Relaxed structures from a DFT study of Si on La's site next to a vacancy of La in La2O3 (P-3m1)

They can include metastable forms, forms that only their symmetry keeps from distorting, and reference structures, such as a clean host or a free molecule. Many lattices were held, and may come from another functional. Learned potentials proposed many of the starting structures, and made any amorphous part.

A supercell with the defect (26 La, 42 O and 1 Si atoms, charge -2), relaxed in r2SCAN:
69
Lattice="9.8381 -3.408 0 1.9676 -10.224 -6.127 -1.9676 10.224 -6.127" pbc="T T T"
La 1.943 -1.172 -10.797
La 7.856 -4.558 -10.683
La 5.938 -1.205 -10.733
O 1.948 1.111 -10.169
O 5.977 1.158 -10.156
O 3.931 -2.346 -10.09
O 9.826 -5.807 -10.046
O 7.956 -2.274 -9.971
O 1.969 -1.154 -8.383
O 3.896 2.254 -8.428
O 3.952 -4.562 -8.294
O 5.888 -1.162 -8.303
O 7.915 2.313 -8.293
O 9.82 -8.138 -8.221
O 7.796 -4.553 -8.207
O 0.014 2.318 -8.226
O 5.317 -8.295 -8.09
La 2.047 -5.813 -7.739
La 9.82 -5.753 -7.669
La 3.923 -2.29 -7.685
La 1.944 1.123 -7.688
La 5.915 1.165 -7.703
La 3.961 4.562 -7.71
La 7.766 -9.151 -7.584
La 5.834 -5.747 -7.553
La 7.902 -2.26 -7.574
La 0.039 4.571 -7.583
O 7.733 -6.952 -6.286
O 9.892 -3.742 -6.292
O 2.292 3.59 -6.265
O 0.023 7.014 -6.286
O 10.031 -10.383 -6.175
O 3.774 0.092 -6.177
O 7.501 0.189 -6.172
O 5.833 3.404 -6.199
O 1.966 -3.396 -6.131
O 5.845 -3.34 -6.089
O 4.037 6.789 -6.078
O 6.209 -10.453 -6.016
O 3.938 -6.44 -5.951
O 7.587 6.506 -5.962
La 3.84 2.293 -4.762
La 5.881 -7.96 -4.685
La 1.993 -7.945 -4.702
La 1.907 -1.054 -4.748
La 9.917 -7.946 -4.594
La 3.937 -4.488 -4.601
La 7.929 -4.452 -4.635
La 5.953 -1.129 -4.595
La 7.816 2.133 -4.553
La 2 5.599 -4.615
O 5.978 -5.657 -4.019
O 1.894 1.197 -3.975
O 0.015 4.681 -3.962
O 1.956 -5.687 -3.879
O 9.921 -5.67 -3.92
O 7.807 -2.308 -3.937
O 3.839 -2.11 -3.901
O 5.732 1.192 -3.837
O 3.913 4.393 -3.805
Si 1.923 1.151 -2.325
O 3.935 -4.451 -2.165
O 7.94 -4.534 -2.238
O 5.978 -1.167 -2.152
O 1.941 -0.494 -2.039
O 0.596 1.906 -1.728
La 8.015 -2.309 -1.58
La 9.85 -5.619 -1.461
La 3.927 -2.148 -1.502

A supercell with the defect (26 La, 42 O and 1 Si atoms, charge -2), relaxed in HSE06:
69
Lattice="9.8381 -3.408 0 1.9676 -10.224 -6.127 -1.9676 10.224 -6.127" pbc="T T T"
La 1.922 -1.183 -10.79
La 7.857 -4.554 -10.682
La 5.932 -1.211 -10.729
O 1.955 1.106 -10.171
O 5.988 1.161 -10.153
O 3.929 -2.334 -10.084
O 9.816 -5.822 -10.038
O 7.962 -2.272 -9.969
O 1.953 -1.163 -8.387
O 3.895 2.253 -8.421
O 3.951 -4.55 -8.291
O 5.887 -1.165 -8.31
O 7.929 2.296 -8.279
O 9.805 -8.151 -8.212
O 7.793 -4.55 -8.219
O 0.016 2.319 -8.205
La 2.044 -5.804 -7.742
La 9.807 -5.76 -7.672
La 3.918 -2.283 -7.697
La 1.954 1.104 -7.708
La 5.92 1.163 -7.702
La 3.964 4.563 -7.704
La 7.735 -9.148 -7.598
La 5.829 -5.747 -7.563
La 7.893 -2.272 -7.594
La 0.072 4.581 -7.597
O 7.678 -6.968 -6.31
O 9.876 -3.787 -6.277
O 2.3 3.637 -6.256
O 0.038 7.072 -6.317
O 10.095 -10.409 -6.167
O 3.734 0.093 -6.203
O 5.82 3.395 -6.209
O 1.953 -3.399 -6.123
O 5.851 -3.334 -6.082
O 7.44 0.186 -6.131
O 6.238 -10.459 -6.039
O 3.948 -6.42 -5.954
O 7.6 6.468 -5.955
O 4.049 6.789 -6.044
La 1.899 -1.065 -4.752
La 3.832 2.301 -4.769
La 5.891 -7.95 -4.664
La 1.993 -7.936 -4.678
La 9.934 -7.951 -4.566
La 3.955 -4.485 -4.601
La 7.931 -4.448 -4.612
La 5.959 -1.135 -4.582
La 2.01 5.608 -4.597
La 7.793 2.123 -4.529
O 5.983 -5.66 -4.004
O 1.896 1.191 -4.011
O 0.008 4.724 -3.959
O 1.974 -5.684 -3.865
O 9.913 -5.686 -3.908
O 7.798 -2.319 -3.921
O 3.837 -2.109 -3.907
O 5.71 1.194 -3.833
O 3.911 4.393 -3.805
Si 1.913 1.155 -2.364
O 7.939 -4.53 -2.226
O 3.947 -4.442 -2.173
O 5.986 -1.164 -2.151
O 1.934 -0.486 -2.075
O 3.335 1.932 -1.999
O 0.587 1.908 -1.771
La 8.016 -2.306 -1.582
La 9.845 -5.622 -1.461
La 3.92 -2.132 -1.519

A supercell with the defect (26 La, 42 O and 1 Si atoms, charge -2), relaxed in PBEsol:
69
Lattice="9.8381 -3.408 0 1.9676 -10.224 -6.127 -1.9676 10.224 -6.127" pbc="T T T"
La 1.921 -1.191 -10.79
La 7.858 -4.558 -10.686
La 5.935 -1.209 -10.734
O 1.954 1.099 -10.168
O 5.977 1.162 -10.151
O 3.932 -2.335 -10.081
O 9.816 -5.823 -10.037
O 7.964 -2.276 -9.97
O 1.955 -1.171 -8.392
O 3.89 2.257 -8.422
O 3.959 -4.553 -8.287
O 5.893 -1.166 -8.313
O 7.925 2.295 -8.292
O 9.797 -8.15 -8.212
O 7.796 -4.551 -8.222
O 0.017 2.325 -8.216
O 5.317 -8.285 -8.113
La 2.04 -5.788 -7.725
La 9.807 -5.763 -7.669
La 3.922 -2.284 -7.697
La 1.951 1.094 -7.715
La 5.916 1.163 -7.701
La 3.968 4.565 -7.705
La 7.727 -9.146 -7.595
La 5.835 -5.751 -7.56
La 7.893 -2.277 -7.602
La 0.075 4.597 -7.607
O 7.68 -6.964 -6.308
O 9.886 -3.781 -6.29
O 0.037 7.064 -6.331
O 3.731 0.093 -6.213
O 5.812 3.39 -6.21
O 2.307 3.655 -6.245
O 10.087 -10.404 -6.15
O 1.953 -3.412 -6.136
O 5.858 -3.338 -6.084
O 7.427 0.201 -6.122
O 6.24 -10.473 -6.044
O 7.606 6.452 -5.958
O 4.066 6.793 -6.047
O 3.946 -6.426 -5.944
La 1.903 -1.064 -4.758
La 3.837 2.303 -4.778
La 1.994 -7.926 -4.672
La 5.888 -7.945 -4.663
La 9.926 -7.951 -4.572
La 3.958 -4.482 -4.607
La 7.928 -4.449 -4.616
La 5.956 -1.135 -4.584
La 2.014 5.605 -4.593
La 7.789 2.118 -4.526
O 5.985 -5.659 -4.005
O 1.906 1.189 -4.016
O 1.976 -5.674 -3.866
O 9.913 -5.684 -3.918
O 7.789 -2.323 -3.91
O 3.839 -2.11 -3.915
O 0.01 4.738 -3.936
O 5.706 1.19 -3.831
O 3.915 4.394 -3.803
Si 1.915 1.153 -2.354
O 7.942 -4.531 -2.231
O 3.952 -4.44 -2.182
O 5.983 -1.163 -2.154
O 1.936 -0.507 -2.075
O 0.575 1.914 -1.76
La 8.007 -2.308 -1.572
La 9.85 -5.623 -1.467
La 3.917 -2.131 -1.52

A supercell with the defect (26 La, 42 O and 1 Si atoms, charge -2), relaxed in RPBE:
69
Lattice="9.8381 -3.408 0 1.9676 -10.224 -6.127 -1.9676 10.224 -6.127" pbc="T T T"
La 1.934 -1.172 -10.796
La 7.858 -4.553 -10.686
La 5.934 -1.209 -10.734
O 1.95 1.111 -10.172
O 5.98 1.158 -10.156
O 3.925 -2.344 -10.088
O 9.823 -5.816 -10.043
O 7.96 -2.267 -9.973
O 1.963 -1.155 -8.377
O 3.896 2.253 -8.42
O 3.952 -4.559 -8.289
O 5.886 -1.163 -8.299
O 7.921 2.307 -8.289
O 9.823 -8.143 -8.222
O 7.795 -4.548 -8.207
O 0.017 2.317 -8.208
O 5.319 -8.289 -8.112
La 2.045 -5.811 -7.746
La 9.814 -5.755 -7.665
La 3.919 -2.286 -7.682
La 1.945 1.121 -7.681
La 5.919 1.164 -7.699
La 3.964 4.563 -7.702
La 7.76 -9.151 -7.588
La 5.84 -5.75 -7.556
La 7.904 -2.256 -7.569
La 0.045 4.567 -7.573
O 7.721 -6.961 -6.305
O 9.883 -3.738 -6.283
O 2.283 3.592 -6.259
O 0.02 7.021 -6.289
O 10.039 -10.385 -6.176
O 3.769 0.089 -6.176
O 7.51 0.18 -6.168
O 5.838 3.406 -6.211
O 1.961 -3.4 -6.128
O 5.854 -3.331 -6.074
O 4.032 6.785 -6.06
O 6.212 -10.45 -6.029
O 7.609 6.501 -5.95
O 3.957 -6.45 -5.944
La 3.834 2.291 -4.763
La 5.882 -7.954 -4.679
La 1.996 -7.945 -4.707
La 1.903 -1.059 -4.747
La 9.924 -7.952 -4.593
La 3.943 -4.491 -4.602
La 7.934 -4.437 -4.63
La 5.959 -1.133 -4.597
La 7.82 2.125 -4.552
La 2.004 5.599 -4.613
O 5.989 -5.655 -4.012
O 1.856 1.214 -4.008
O 0.017 4.657 -3.972
O 1.963 -5.693 -3.878
O 9.913 -5.678 -3.922
O 7.841 -2.283 -3.943
O 3.838 -2.112 -3.904
O 5.73 1.192 -3.844
O 3.918 4.393 -3.81
Si 1.91 1.156 -2.345
O 7.939 -4.521 -2.23
O 3.939 -4.449 -2.162
O 5.981 -1.173 -2.155
O 1.933 -0.501 -2.057
O 0.58 1.918 -1.727
La 8.018 -2.296 -1.587
La 9.844 -5.628 -1.458
La 3.922 -2.148 -1.505
